First-principles data

NiNb4Se8 (space group P63/mmc) | r2SCAN | max. atomic moment: 1.18 Bohr magnetons | μ_0M_s: 0.08 T | magnitude of the spin polarisation of the Fermi-level density of states: 5 % | energy by which FM order is favored over the best competing order: 26 meV per magnetic atom
Bi6SrNa (space group No. 225) | r²SCAN+rVV10 | calculated VBM–CBM gap: 0.00 eV
Ti8Na3B18 (space group No. 166) | r²SCAN+rVV10 | formation energy from the elements: -0.90 eV/atom
Co6PbF14 (space group No. 148) | r²SCAN+U | formation energy from the elements: -2.30 eV/atom
ScReN3 (space group Cmcm) | r2SCAN | V/N: 10.2 Å³ per atom
CuPt (space group No. 227) | r2SCAN | density: 15.71 g/cm³ | energy above the convex hull of competing phases: 19 meV per atom | E_coh per atom: 4.95 eV/atom | DOS at E_F: 0.55 per eV per atom [expt.: CuPt (hongshiite, R-3m): density 15.75 g/cm³]
Cr5B4 (space group No. 131) | r2SCAN | incompressibility: 235 GPa
AuPdLaBa (space group No. 59) | r²SCAN+rVV10 | incompressibility: 46 GPa
BeMnMoNb3Si2 (space group No. 12) | r2SCAN | incompressibility: 193 GPa
TlSc2InTe4 (space group R-3m) | r²SCAN+rVV10 | incompressibility: 37 GPa
Ta8W11SnBi (space group P4mm) | r2SCAN (remark: with spin-orbit coupling) | energy above the convex hull of competing phases: 51 meV per atom
CdCs4Sb4As10 (space group No. 5), (11-1) facet | r²SCAN+rVV10 (remark: perhaps lowered by a distortion) | surface formation energy: 0.15 J m⁻²
AlLaN2 (space group No. 122) | r²SCAN+rVV10 | rigidity modulus: 62 GPa | Young's modulus: 162 GPa
Ca16Si3Sb2Te7 (space group P1), start: r²SCAN | GW (G0W0@r²SCAN) | calculated VBM–CBM gap: 1.87 eV
FeMn6NbAs2 (space group No. 99) | r2SCAN | V/N: 14.5 Å³ per atom
Mg4KSbTe3 (space group No. 164) | optB86b-vdW | density: 3.56 g/cm³ | energy above the convex hull of competing phases: 11 meV per atom